Q: What does PBEsol ΔSCF on r²SCAN+rVV10 geometries give for a surface Mo atom (bonded to 2 O and 10 Mo, and to C of the adsorbate; 1.2 Å below the adsorbate-free surface's top heavy atom) beside intact adsorbed CO on Mo(110)-(2×1)-O (θ = 1/2, 3-fold hollow sites) (coverage 0.89 per nm²)?
A: The Fermi-referenced Mo 3d5/2 XPS binding energy calibrated to a single measured peak is 228.16 eV and the molybdenum 3d5/2 core-electron binding energy shift (ΔCEBE) from the same level in the substrate is 0.26 eV.